Ni2Sn3 (space group P6_3/mmc), point defect V_Sn^{0} (10-fold site), 30-atom host supercell
functional: r²SCAN
DOS near EF (about ±0.4 eV): 0.415 states/eV per atom

Y5AuSe4 (space group I4/m), point defect Zr_Y (next to 2 Au and 4 Se), sublattice concentration 1/20
functional: r2SCAN+SOC
DOS near EF (about ±0.4 eV): 0.396 states/eV per atom

Hf5Fe4Ga(1 1 0) slab (space group P4/mmm), 8.8 Å thick film
functional: HSE06
DOS near EF (about ±0.2 eV): 0.375 states/eV per atom
DOS spin polarization near EF: -3.68 %
maximum local spin moment: 2.584 μB

Sr4Sn2PO7 (space group Cmm2), far pair
functional: r²SCAN
net μ_spin per cell: 2 μB
maximum local spin moment: 0.480 μB
pairwise interaction energy ΔE_int (positive = repulsive): -0.975 eV